With DFT (PBE), we obtain for Hf$_2$SiO in R$\bar{3}$m a formation energy of -1.2 eV/atom. Calculations on GeSi3O8 in Immm with DFT (PBEsol) yield a length of lattice vector a of 5.463 Å, a cell length b of 5.991 Å, a unit-cell parameter c of 6.040 Å, a calculated density of 4.786 g/cc and a mean nearest-neighbor separation of 1.778 Å. Calculations on GaBiS$_2$Te in Imm2 with DFT-LDA yield a hole conductivity effective mass (directional harmonic mean) of 1.343 m_e. With DFT (PBE), we obtain for CuNi4AlSe8 in F-43m a formation energy of -0.3 eV/atom.